Computed values

According to r2SCAN molecular dynamics, one impact of a neutral 4 eV Xe atom on adsorbate-free Pt(111) (target at 0 K, bombarded at 45° to the normal, line of incidence 0.88 and 1.29 Å from two Pt atoms in the top surface plane, depth zero at the highest host atom, negative on the vacuum side) (remark: one trajectory, not a mean) has a PE gain (t = 149.2 fs) of 1.90 eV, a PE gain (t = 179.2 fs) of 1.28 eV, a PE gain (t = 215.2 fs) of 1.23 eV, a PE gain (t = 251.2 fs) of 1.15 eV, a PE gain (t = 323.2 fs) of 0.84 eV and a PE gain (t = 359.2 fs) of 0.64 eV.
At the r2SCAN-D4//ωB97X-D3(BJ) level, RhCl⁻ formation from gaseous RhCl(CO) by electron-induced dipolar dissociation with loss of CO⁺ (remark: not checked against measurements; a ground state's spin is unsure) shows a thermochemical threshold at 0 K of 14.57 eV.
According to r2SCAN+rVV10, a pseudomorphic Nb film on Ir(111) (remark: this method missed its lab check on wetting) has a ΔE per atom for adding monolayer 1 from unstrained bulk metal (< 0 for wetting) of -0.19 eV, a ΔEf (ML 2) per atom vs. unstrained bulk metal of 0.22 eV, a ΔEf (ML 3) per atom vs. unstrained bulk metal of 0.40 eV, a first-monolayer wetting energy per unit area relative to the bulk metal (negative = wetting) of -0.48 J m-2, a per-atom atomization energy of the first adsorbed monolayer, to free atoms and the bare substrate of 6.95 eV and an energy per film atom to move the first monolayer from on top of the substrate to just below its top layer of -0.86 eV.
According to CCSD(T)//ωB97X-D3(BJ), gaseous IrBr4 (name: iridium tetrabromide) (remark: not checked against measurements; a ground state's spin is unsure) has a vertical ionization energy of 8.90 eV, an AIE of 8.70 eV, an EA_vert of 3.37 eV and an adiabatic electron affinity of 4.44 eV.
According to transition-state theory on r2SCAN+rVV10, the reaction [C3H7O]* + Mo(CO)6 → [C3H7O]Mo(CO)5* + CO at a full inhibitor layer of isopropanol (bound by iPrOH → C3H7O* + ½ H2; 4.0 per nm²) on W(110) (clean surface) (1.48 nm² supercell, gas pressure 10 Pa) (remark: not checked against measurements; from a constrained structure, not a true saddle; the top may be a constrained point on the way into the layer; with estimated vibrations) has a log10 of the site-normalised net rate (s⁻¹) at 150 °C, parallel reactions not considered of -15.5, a log10 of the site-normalised net rate (s⁻¹) at 250 °C, parallel reactions not considered of -13.0 and a log10 of the site-normalised net rate (s⁻¹) at 350 °C, parallel reactions not considered of -11.2.
According to r2SCAN on r2SCAN+rVV10 geometries, a surface Hf atom (bonded to 6 O, and to O of the adsorbate; 1.3 Å below the adsorbate-free surface's top heavy atom; one of 2 alike) beside intact adsorbed HCOOH on clean monoclinic HfO2(-111) slab (adsorbed at an areal density of 0.76/nm²) (remark: at best metastable, as a reacted form is lower) has a Bader charge on Hf in the ground state of 2.67 e, a Bader charge of Hf with the core hole (hole charge included) of 2.80 e and a spread of initial-state Hf 4f7/2 binding-energy shifts over like sites (maximum minus minimum) of 0.21 eV.
At the DD-r2SCAN level, a vacancy–Sn defect pair (VO–SnGa) in InGaZnO4 (P2/m) (cations ordered, energetically most favourable configuration at each charge) (remark: not checked against measurements) shows a minimum principal component of the elastic dipole tensor, charge state +1, Fermi level at the valence band maximum (positive for expansion) of -0.8 eV, an intermediate principal value of the force dipole tensor (elastic dipole, positive for dilation of the crystal) in the +1 charge state, EF at the valence band top of 0.2 eV and a maximum principal elastic dipole, charge +1, EF − E_VBM = 0 (positive for expansion) of 10.7 eV.
According to rev-vdW-DF2, the reaction CHCHCC* → CCHCC* + H* on Si-terminated PtSi(011) (axes b < a < c) has a breaking C-H bond distance at the TS of 1.48 Å, a TS imaginary mode frequency with a frozen slab (absolute value) of 1166 cm-1, a net charge on the adsorbate at the saddle point (Bader partitioning) of -1.76 e and a ZPVE correction to the forward barrier height of -0.18 eV.
At the scalar-relativistic r2SCAN level, a pair of neutral Cl and Zn atoms in vacuum (state: lowest found, energy reference: free atoms) (remark: not checked against measurements) shows an interaction energy at a separation of 0.2 Å of 9613.5 eV, an interaction energy at a separation of 0.25 Å of 5979.2 eV, an interaction energy at a separation of 0.3 Å of 3855.8 eV, an interaction energy at a separation of 0.35 Å of 2591.3 eV, an interaction energy at a separation of 0.4 Å of 1817.8 eV and an interaction energy at a separation of 0.45 Å of 1325.4 eV.
According to rev-vdW-DF2, the elementary step Rh(cyclo[CCHCHCHCH])(CO)2(ads) → Rh(CO)2(ads) + cyclo[CCHCHCHCH](ads) on the Rh(111) surface (remark: this method missed its lab check; a ligand is bound by another atom than usual; the saddle has no imaginary mode on a rigid slab; the top lies below the separated reactants or products) has an energy barrier for the surface reaction from the adsorbed initial state of 0.71 eV.
According to PBE0-D3(BJ)//ωB97X-D3(BJ), the gas-phase dissociative ionization e⁻ + SeHF → SeH + F⁺ + 2 e⁻ (remark: not checked against measurements) has a thermochemical threshold at 0 K of 20.63 eV.
According to r2SCAN+rVV10, Se-site S in free-standing InSe single layer has a favoured charge state q for EF in the middle of the gap of 0.00 e.